DFT results

Compound	Space group	Case	Functional	Result
N4 Nb2 Th1	Cmcm, #63	neutral nitrogen vacancy	DFT (r2SCAN)	total magnetic moment difference (cell with one vacancy minus perfect cell) 0.00 μ_B
(110)-oriented Cu3 Sb1 Se4 surface	P-43m, #215	-	BEEF-vdW, on RPBE's structures	BEEF-vdW hydrogen adsorption energy E_ads -0.11 eV; BEEF-vdW-computed energy of adsorption for CO -0.53 eV; BEEF-vdW adsorption energy difference E_ads(H) − E_ads(CO) 0.42 eV